{"formula": "AlN (aluminium nitride)", "case": "germanium-hafnium pair (Ge_Al–Hf_Al), charge +1, spin 1/2, about C1 symmetry, nucleus: N with 3 Al at 1.89 to 1.91 Å and 1 Ge at 1.92 Å, 1.92 Å from the atom with the most spin", "xc": "HSE06 hybrid DFT", "remark": "this charge is never the stable one", "principal ¹⁴N hyperfine value (smallest in size) [MHz]": 34.1, "principal ¹⁴N hyperfine value (middle in size) [MHz]": 34.2, "principal ¹⁴N hyperfine value (largest in size) [MHz]": 44.4, "core-polarization part of the isotropic ¹⁴N hyperfine coupling [MHz]": -2.71}